Crystal, Symmetry, Case, Functional, Remark, Result, lab value
monoclinic NiCu₅, C2/m, -, GGA-PBEsol, -, lattice parameter along the a axis 4.338 Å; lattice parameter b 7.527 Å; c lattice constant 4.333 Å; density 9.350 g/cm^3; average nearest-neighbour interatomic distance 2.497 Å; lattice parameter β (conventional cell) 109.1 deg, -
cubic rhodium (Rh), Fm3̄m, -, GGA-PBE, -, lattice parameter along the a axis 3.829 Å; density 12.17 g/cm^3; average nearest-neighbour interatomic distance 2.708 Å, "a = 3.803 Å (296 K, X-ray diffraction), density = 12.41 g/cm³ (at STP)"
NbWO4, Cmmm, -1.6% biaxial strain in the (100) plane, LDA, -, lattice parameter along the a axis 6.978 Å; lattice parameter b 6.887 Å; c lattice constant 2.709 Å; density 8.694 g/cm^3; average nearest-neighbour interatomic distance 1.960 Å; d_min(W–first shell) 1.949 Å, -
HfZrNbN3, Imm2, +2% uniaxial strain along [100], GGA-PBEsol, -, lattice parameter along the a axis 3.228 Å; lattice parameter b 4.454 Å; c lattice constant 9.438 Å; density 9.902 g/cm^3; average nearest-neighbour interatomic distance 2.219 Å; d_min(Hf–first shell) 2.205 Å, -
triclinic Bi₃AsO₇, P1̄, under biaxial strain of +0.5% in the (001) plane, GGA-PBE, -, lattice parameter along the a axis 6.480 Å; lattice parameter b 7.178 Å; c lattice constant 7.550 Å; density 8.267 g/cm^3; average nearest-neighbour interatomic distance 2.009 Å; d_min(As–first shell) 1.840 Å, -
trigonal Hf₂TiN₃, P3̄m1, -, GGA-PBEsol, -, lattice parameter along the a axis 3.129 Å; c lattice constant 7.587 Å; density 11.54 g/cm^3; average nearest-neighbour interatomic distance 2.192 Å; d_min(Hf–first shell) 2.210 Å; longest Hf–neighbour distance in the first coordination sphere 2.244 Å, -
triclinic Mn₃OF₅, P1̄, under biaxial strain of +1.5% in the (001) plane, GGA-PBEsol, not the ground state, lattice parameter along the a axis 5.806 Å; lattice parameter b 5.832 Å; c lattice constant 7.518 Å; density 4.140 g/cm^3; average nearest-neighbour interatomic distance 2.016 Å; d_min(O–first shell) 1.900 Å, -
hexagonal TaReSe₄, P6̄m2, -, rev-vdW-DF2, -, lattice parameter along the a axis 3.418 Å; c lattice constant 12.51 Å; density 8.966 g/cm^3; average nearest-neighbour interatomic distance 2.564 Å, -